Calculated properties

3C-silicon carbide (space group F-43m, #216), substitutional Au on the Si site, 3C polytype, charge -2, spin 1/2, about Cs symmetry, nucleus: Si with 4 C at 1.81 to 1.90 Å, 4.99 Å from the atom with the most spin | DD-PBE0 on HSE06 geometries (remark: the isotropic part lacks core polarization) | isotropic ²⁹Si hyperfine coupling a -10.7 MHz | axial ²⁹Si hyperfine coupling b (A∥ = a + 2b) -0.79 MHz